Calculated properties

transition-state theory on HSE06-D3(BJ)//r2SCAN+rVV10 run on amorphous HfO2 with 6.7 OH/nm², dicarbonyl(cyclopentadienyl)cobalt adsorbed, 1.19 nm² surface unit cell (remark: not checked against measurements; one patch of a glass that a learned potential made) finished: Arrhenius Ea for molecular desorption at 250 °C = 1.00 eV, log10(k_des/s⁻¹) for molecular desorption at 150 °C = 6.0, log10(k_des/s⁻¹) for molecular desorption at 250 °C = 8.3, log10(k_des/s⁻¹) for molecular desorption at 350 °C = 9.8, log10(k_des/s⁻¹) for molecular desorption at 450 °C = 10.9